{"formula": "C2N2O6S2", "sg": "C2/c", "case": "at 6 GPa", "xc": "SevenNet-0+D3(BJ) (machine-learned potential)", "remark": "without LO-TO splitting", "ω_max(Γ) [cm⁻¹]": 1595}
{"formula": "Mg2Pb4I11Br", "sg": "Pm", "xc": "rVV10", "softest optical mode frequency at q = 0 (negative if unstable) [cm⁻¹]": 13.52}
{"formula": "Cs2La2SSe3", "sg": "P3m1", "xc": "hybrid DFT (HSE06)", "theoretical Eg [eV]": 3.0}
{"formula": "Rb2FeO4", "sg": "Cmcm", "case": "spins alternating (001) planes", "xc": "MS2", "magnetic moment per atom [μ_B/atom]": 0.0}
{"formula": "InGa5P2As4", "sg": "Pm", "case": "+2.4% biaxial strain in the (001) plane, other dimensions held", "xc": "DFT (r2SCAN)", "effective mass of electrons [m0]": 0.05}
{"formula": "Sc2BiSbO8", "sg": "Cmmm", "xc": "SevenNet-0 (machine-learned potential)", "compression modulus [GPa]": 150}
{"formula": "Ag2CdSiS2Se2", "sg": "C2", "case": "+0.8% uniaxial strain along [010]", "xc": "hybrid DFT (HSE06)", "theoretical minimum direct energy gap [eV]": 1.869, "direction-averaged hole mass mh (harmonic mean) [m0]": 1.013, "strain-induced change in total energy [meV per atom]": 0.132, "σ_uniaxial (tensile > 0) [GPa]": 0.266}
{"formula": "δ′-NbN", "sg": "P63/mmc", "case": "at 1.5 GPa, started as NiAs type", "xc": "DFT (LDA)", "DOS near EF (about ±0.2 eV) [states/eV per atom]": 0.299, "average electron speed at the Fermi level [10⁵ m/s]": 4.623}